Formula & Case & Functional & Remark & Result \\
\hline
amorphous InGaZnO₄ generated with a cooling rate of 270 K/ps & nearest metal to an H on metal at an O vacancy holding two H (charge 0) & r²SCAN ΔSCF & not checked against measurements; a learned potential made the glass; some sites include a lasting rearrangement of the glass & ΔBE(Zn 2p) relative to the Zn mean in the defect-free film (max of 5 Zn sites) 0.28 eV; dispersion (1 s.d.) of zinc 2p core-level shifts among the 5 such sites occupied by zinc 0.08 eV \\
amorphous In-Zn-O with In:Zn = 1:3 & Zn atom (neighbours O at 1.93, 1.96, 1.96 and 2.06 Å; nearest metal Zn at 2.63 Å; 2.61 Å from the defect) at interstitial H (charge +1; as a hydroxyl; nearest metals Zn at 2.4 Å, Zn at 2.5 Å, Zn at 2.6 Å, In at 2.7 Å and Zn at 2.8 Å) & r²SCAN ΔSCF & not checked against measurements; a learned potential made the glass; includes a lasting rearrangement of the glass; without the cell's charged background, about 0.2 eV higher per unit of positive charge & core-electron binding energy shift ΔCEBE of Zn 2p from the Zn mean in the defect-free film -0.33 eV \\
amorphous In-Ga-Zn oxide (In:Ga:Zn = 2:1:1) & Zn atom (neighbours O at 1.89, 1.95, 1.97 and 2.02 Å; nearest metal In at 2.99 Å), defect-free, quenched sample 5 & r²SCAN ΔSCF & not checked against measurements; a learned potential made the glass & core-electron binding energy shift ΔCEBE of Zn 2p from the Zn mean in the defect-free film 0.15 eV \\
amorphous In-Ga-Zn oxide (In:Ga:Zn = 2:1:2) & Zn atom (with a share of the trapped electrons; neighbours O at 1.92, 1.98 and 2.07 Å; nearest metal In at 2.62 Å; 4.04 Å from the defect) at interstitial H (charge -1; as a hydroxyl; nearest metals Zn at 2.4 Å, Zn at 2.4 Å, Zn at 2.6 Å, In at 2.9 Å and In at 3.0 Å) & HSE06 ΔSCF on r²SCAN geometries & not checked against measurements; a learned potential made the glass; it may ionize in a larger cell; metals trap two of the electrons, and in HSE06 such forms are almost never as stable as charge +1; includes a lasting rearrangement of the glass; without the cell's charged background, about 0.2 eV higher per unit of positive charge & core-electron binding energy shift ΔCEBE of Zn 2p from the Zn mean in the defect-free film -0.88 eV \\
zinc-blende Si₀.₅Ge₀.₅ & Znᵢ defect, an ordered alloy, charge 0, atom: Zn with 4 Si at 2.47 Å and 6 Ge at 2.82 to 2.84 Å, part of the defect & r²SCAN ΔSCF & such values missed their lab check, which had only other elements; one k-point can split like atoms by about 0.3 eV & Zn 2p core-level binding energy shift relative to substitutional Zn on the Si site in charge state -2 1.45 eV; initial-state Zn 2p binding-energy shift with respect to the Zn_Si defect with charge -2 1.53 eV; Zn 2p XPS shift due to final-state effects (referenced to zinc substituting for silicon in the -2 charge state) -0.08 eV \\
amorphous InGaZnO_x (In/Ga/Zn molar ratio 1/1/2) & Zn atom (neighbours O at 1.90, 1.94, 1.94 and 2.02 Å; nearest metal Zn at 3.07 Å; 2.49 Å from the defect) at interstitial H (charge +1; as a hydroxyl; nearest metals Zn at 2.5 Å, Zn at 2.6 Å, Zn at 2.6 Å, Zn at 2.9 Å and Zn at 3.0 Å) & HSE06 ΔSCF on r²SCAN geometries & not checked against measurements; a learned potential made the glass; includes a lasting rearrangement of the glass; without the cell's charged background, about 0.2 eV higher per unit of positive charge & core-electron binding energy shift ΔCEBE of Zn 2p from the Zn mean in the defect-free film 0.21 eV \\
amorphous InGaZnO_x (In/Ga/Zn molar ratio 1/3/6) & Zn atom (neighbours O at 1.88, 1.89, 1.92 and 2.11 Å; nearest metal Ga at 2.95 Å; 2.75 Å from the defect) at an O vacancy (charge +2; the missing O was bonded to 1 Ga and 3 Zn; nearest metals Zn at 2.0 Å, Zn at 2.5 Å, Zn at 2.7 Å, Ga at 2.8 Å and Ga at 3.1 Å) & LAK ΔSCF on r²SCAN geometries & not checked against measurements; a learned potential made the glass; includes a lasting rearrangement of the glass; without the cell's charged background, about 0.2 eV higher per unit of positive charge & core-electron binding energy shift ΔCEBE of Zn 2p from the Zn mean in the defect-free film -0.66 eV \\
amorphous InGaZn₄O₇ capped with amorphous HfO₂ & Zn atom (bonded to 4 O at 1.97 to 2.07 Å; 6.1 Å into the amorphous InGaZn4O7 from the interface) in a stack & r²SCAN ΔSCF on HSE06 geometries & atoms' shifts narrowly missed their lab check; one small model of the interface & Zn 2p CLS vs. mean BE inside a-InGaZn₄O₇ 0.31 eV \\